First-principles data

| compound | system | functional | remark | d_min(Re-Re) in the cluster [angstrom] | shortest adsorbate–O(surface) distance [angstrom] | net Bader charge of the cluster [e] | total Hirshfeld spin moment of the cluster [Bohr magnetons] | cluster–support adhesion energy, E_adh (gas-phase cluster fixed in the adsorbed geometry as reference, positive for binding) [eV] |
|---|---|---|---|---|---|---|---|---|
| supported Re_5 cluster on bare MgO(100) | lowest in energy among the flat-lying isomers | r2SCAN+rVV10 | the flat form isn't level | 2.30 | 2.09 | -0.57 | 0.7 | 5.45 |